Simulation summary

| formula | symmetry | method | result |
|---|---|---|---|
| Y3Ag2Ga4 | C2/m | r²SCAN | mean net atomic charge of Y from Bader analysis 1.64 e; mean net atomic charge of Ag from Bader analysis -1.04 e; mean net atomic charge of Ga from Bader analysis -0.71 e |
| BaSr2CaPt | P4/mmm | r²SCAN | mean net atomic charge of Ba from Bader analysis 0.50 e; mean net atomic charge of Sr from Bader analysis 0.99 e; mean net atomic charge of Ca from Bader analysis 0.56 e; mean net atomic charge of Pt from Bader analysis -2.79 e |
| V2Ni3Pd2 | C2/m | r²SCAN | mean net atomic charge of V from Bader analysis 1.13 e; mean net atomic charge of Ni from Bader analysis -0.32 e; mean net atomic charge of Pd from Bader analysis -0.64 e |
| Al2O3 | P1 | r²SCAN | mean net atomic charge of Al from Bader analysis 2.58 e; mean net atomic charge of O from Bader analysis -1.72 e |
| Bi2OSF2 | Pmc21 | r2SCAN+rVV10 | mean net atomic charge of Bi from Bader analysis 1.86 e; mean net atomic charge of O from Bader analysis -1.23 e; mean net atomic charge of S from Bader analysis -0.90 e; mean net atomic charge of F from Bader analysis -0.80 e |
| Mg8Sn2Bi | C2/m | r²SCAN | mean net atomic charge of Mg from Bader analysis 1.09 e; mean net atomic charge of Sn from Bader analysis -3.14 e; mean net atomic charge of Bi from Bader analysis -2.43 e |
| Li3Ga2 | R-3m | r²SCAN | mean net atomic charge of Li from Bader analysis 0.84 e; mean net atomic charge of Ga from Bader analysis -1.26 e |
| CuCrP2S6 | P21/c | r2SCAN+rVV10 | mean net atomic charge of Cu from Bader analysis 0.56 e; mean net atomic charge of Cr from Bader analysis 1.40 e; mean net atomic charge of P from Bader analysis 1.20 e; mean net atomic charge of S from Bader analysis -0.72 e |
| HfTaNb2C4 | P2/m | r²SCAN | mean net atomic charge of Hf from Bader analysis 2.03 e; mean net atomic charge of Ta from Bader analysis 2.03 e; mean net atomic charge of Nb from Bader analysis 1.84 e; mean net atomic charge of C from Bader analysis -1.94 e |
| Sr2ZnInO5 | Cmc21 | r²SCAN | mean net atomic charge of Sr from Bader analysis 1.59 e; mean net atomic charge of Zn from Bader analysis 1.27 e; mean net atomic charge of In from Bader analysis 1.87 e; mean net atomic charge of O from Bader analysis -1.26 e |
| C15H12N4O | P-1 | r2SCAN+rVV10 | mean net atomic charge of C from Bader analysis 0.28 e; mean net atomic charge of H from Bader analysis 0.07 e; mean net atomic charge of O from Bader analysis -1.17 e; mean net atomic charge of N from Bader analysis -0.99 e |
| HfTiPd6 | P4/mmm | r²SCAN | mean net atomic charge of Hf from Bader analysis 1.85 e; mean net atomic charge of Ti from Bader analysis 1.56 e; mean net atomic charge of Pd from Bader analysis -0.57 e |
| Cr2MoSiO6 | P1 | r2SCAN+U | mean net atomic charge of Cr from Bader analysis 1.67 e; mean net atomic charge of Mo from Bader analysis 1.92 e; mean net atomic charge of Si from Bader analysis 3.31 e; mean net atomic charge of O from Bader analysis -1.43 e |
| La3Si4 | Cmcm | r²SCAN | mean net atomic charge of La from Bader analysis 1.33 e; mean net atomic charge of Si from Bader analysis -1.00 e |
| LiSr2Pt4Ge3 | P-4m2 | r²SCAN | mean net atomic charge of Li from Bader analysis 0.85 e; mean net atomic charge of Sr from Bader analysis 1.43 e; mean net atomic charge of Pt from Bader analysis -1.11 e; mean net atomic charge of Ge from Bader analysis 0.24 e |
| Ca6As2PN | P21/c | r2SCAN+rVV10 | mean net atomic charge of Ca from Bader analysis 1.40 e; mean net atomic charge of As from Bader analysis -2.11 e; mean net atomic charge of P from Bader analysis -2.09 e; mean net atomic charge of N from Bader analysis -2.09 e |
| C16H14F3N3O3 | P-1 | r2SCAN+rVV10 | mean net atomic charge of C from Bader analysis 0.50 e; mean net atomic charge of H from Bader analysis 0.11 e; mean net atomic charge of O from Bader analysis -1.21 e; mean net atomic charge of N from Bader analysis -1.28 e; mean net atomic charge of F from Bader analysis -0.68 e |
| Ta5Mn | C2/m | r²SCAN | mean net atomic charge of Ta from Bader analysis 0.14 e; mean net atomic charge of Mn from Bader analysis -0.68 e |
| HfTa6Sn6 | P6/mmm | r²SCAN | mean net atomic charge of Hf from Bader analysis 1.41 e; mean net atomic charge of Ta from Bader analysis 0.45 e; mean net atomic charge of Sn from Bader analysis -0.68 e |
| CrAuSn4 | P4/mcc | r²SCAN | mean net atomic charge of Cr from Bader analysis 0.32 e; mean net atomic charge of Au from Bader analysis -0.62 e; mean net atomic charge of Sn from Bader analysis 0.07 e |
| HgZnO2 | Pna21 | r²SCAN | mean net atomic charge of Hg from Bader analysis 0.93 e; mean net atomic charge of Zn from Bader analysis 1.33 e; mean net atomic charge of O from Bader analysis -1.13 e |
| Cs3PuBr6 | P21/c | r2SCAN+U | mean net atomic charge of Cs from Bader analysis 0.86 e; mean net atomic charge of Pu from Bader analysis 1.96 e; mean net atomic charge of Br from Bader analysis -0.76 e |
| BaB2C2 | P4/mbm | r²SCAN | mean net atomic charge of Ba from Bader analysis 1.38 e; mean net atomic charge of B from Bader analysis 1.81 e; mean net atomic charge of C from Bader analysis -2.50 e |
| Y2VRu3 | P63/mmc | r²SCAN | mean net atomic charge of Y from Bader analysis 1.52 e; mean net atomic charge of V from Bader analysis 0.80 e; mean net atomic charge of Ru from Bader analysis -1.28 e |